Computed values

| Compound | System | Method | Remark | Result |
|---|---|---|---|---|
| β-Si3N4(0001) with 6.0 NH2 and 6.0 NH per nm² | etch step (*N)2(*NH)Si(SH) + HF(g) + H2O(g) → (*N)2(*NH)SiF + H2O(g) + H2S(g) (HF replacing SH, with H2O as the proton's relay), 1.50 nm² cell | r²SCAN+rVV10 | - | E_HOMO − E_vac of the slab before reaction -4.55 eV; slab conduction band minimum (CBM) including surface states, relative to vacuum, before reaction -0.64 eV; change in the slab's outward dipole per simulation cell on going from the unreacted surface to the saddle point 0.08 e Å |
| OH-terminated amorphous SiO₂ (4.1 OH nm⁻²) | full inhibitor layer of trimethoxy(phenyl)silane (bound by SiPh(OMe)3 + H* → SiC8H11O2* + CH4O), 2.1 molecules per nm² in a 1.45 nm² surface cell | r²SCAN+rVV10 | one patch of a glass that a learned potential made; the slab has a lower form; this layer may not form | energy of the highest occupied electronic state of the slab with respect to the vacuum level -6.25 eV; conduction band minimum of the slab relative to vacuum -1.37 eV |